First-principles data

We ran r2SCAN+U on CsCeMo2O8 in P-3m1 and found that its mean Bader basin volume (Cs) is 37.1 Å³, its mean Bader basin volume (Ce) is 19.0 Å³, its mean Bader basin volume (Mo) is 11.6 Å³ and its mean Bader basin volume (O) is 20.4 Å³.
When EuMgGe in Pnma is calculated with r²SCAN, the mean Bader charge (Eu) is 1.19 e, the mean Bader charge (Mg) is 1.44 e and the mean Bader charge (Ge) is -2.63 e.
We ran r2SCAN+rVV10 on CsRbPb2Bi2 in Imm2 and found that its field gradient Vzz (Cs) is -0.57 ×10²¹ V/m², its field gradient's asymmetry (Cs) is 0.85, its quadrupole coupling size (Cs) is 0.047 MHz, its highest NQR line (Cs) is 0.009 MHz, its field gradient Vzz (Rb) is 0.182 ×10²¹ V/m² and its field gradient's asymmetry (Rb) is 0.34.
When C10H13NO6 in P1 is calculated with r2SCAN+rVV10, the electron density of states mass is 8.4 m_e, the effective density of conduction states at 300 K is 6.2e+20 per cm³, the distance to the next conduction band is 0.02 eV, the hole mass is 7.8 m_e, the hole density of states mass is 6.8 m_e and the effective density of valence states at 300 K is 4.4e+20 per cm³.